First-principles data

Crystal	Symmetry	System	Functional	Remark	Result
Cs2TiF6	Fm-3m, No. 225	holes	HSE06 + SOC	The holes are so heavy that they may hop rather than move in bands, which the calculation assumes	thermopower at 600 K for a doping level of 1e+18 cm⁻³ 940 uV/K; thermopower at 600 K for a doping level of 1e+19 cm⁻³ 742 uV/K; thermopower at 600 K for a doping level of 1e+20 cm⁻³ 543 uV/K; thermopower at 600 K for a doping level of 1e+21 cm⁻³ 346 uV/K
Mg3Co2O7	Cmc2_1, No. 36	-	r²SCAN+U and HSE06	signs depend on the cell's orientation	piezoelectric constant e15 0.16 C/m²; piezoelectric constant e24 0.09 C/m²; piezoelectric constant e31 -0.30 C/m²; piezoelectric constant e32 -0.11 C/m²; piezoelectric constant e33 0.58 C/m²
BaTi2O5	Pnma	holes	HSE06 + SOC	The holes are so heavy that they may hop rather than move in bands, which the calculation assumes	thermopower at 900 K for a doping level of 1e+18 cm⁻³ 836 uV/K; thermopower at 900 K for a doping level of 1e+19 cm⁻³ 638 uV/K; thermopower at 900 K for a doping level of 1e+20 cm⁻³ 440 uV/K; thermopower at 900 K for a doping level of 1e+21 cm⁻³ 240 uV/K
FeCN2	P6_3/mmc, No. 194	-	r²SCAN+U and HSE06	-	high-frequency dielectric constant 4.75; lattice contribution to the permittivity ε_latt 6.08; optical refractive index 2.18; birefringence 0.825; below-bandgap Fresnel reflectance 0.138; electronic dipole polarizability 5.83 Å³ per formula unit